Simulation summary

With RPBE, we obtain for Cl diffusion along the Σ3 (110) twist grain boundary in bcc Mo (remark: the same calculation in r2SCAN missed its lab check) a segregation energy from the energetically most favorable site in bulk molybdenum (negative if exothermic) of -0.53 eV.